{"formula": "SnIn2Pd2", "sg": "P-3m1", "xc": "PET-MAD-S 1.6 (machine-learned potential)", "average volume per atom [Å³/atom]": 20.3}
{"formula": "HgZnTe2", "sg": "P3m1", "case": "+1.5% equibiaxial strain in (11-20)", "xc": "HSE", "average volume per atom [Å³/atom]": 32.7}